Calculated properties

Q: What does PBEsol give for tetragonal YRhAs (#109)?
A: The atomic volume is 19.4 Å³/atom.

Q: What does rev-vdW-DF2 give for hexagonal TaMoSe₄ (#187)?
A: The formation enthalpy is -0.76 eV atom⁻¹.

Q: What does BLYP give for hexagonal Ta₂CN (#187) (superlattice period 1 + 1)?
A: The calculated band gap is 0.00 eV.

Q: What does PET-MAD-S 1.6 (machine-learned potential) give for rhombohedral Mg₃Zn₃S₄Se₂ (#146) (superlattice period 1 + 1)?
A: The C44 is 19.78 GPa, the highest phonon frequency at q = 0 for the cell used in the calculation is 363.1 1/cm, the Poisson's ratio (Hill) is 0.327, the aggregate compressional wave velocity V_P is 5.188 km/s, the transverse acoustic velocity v_T in polycrystalline form is 2.629 km/s and the elastic-constant Debye temperature T_D is 311.9 K.

Task: estimate the r2SCAN result for an atomically thin sheet of WSTe (double layer, interlayer rotation 180°, S at the W top site) (remark: doubtful).
Answer: VBM depth below vacuum 3.14 eV

Q: What does PET-MAD-S 1.6+D3(BJ) (machine-learned potential) give for orthorhombic In₃Ga₃P₂As₂Sb₂ (#25) (superlattice period 1 + 1)?
A: The elastic-constant Debye temperature T_D is 266.7 K.

Task: estimate the PBE result for tetragonal RbKCl₂ (#123) (superlattice period 3 + 3).
Answer: atomic volume 29.8 Å³/atom

Q: What does PBE+D3 give for rhombohedral KNaLi₂Cl₂I₂ (#160) (superlattice period 2 + 2)?
A: The calculated band gap is 3.52 eV.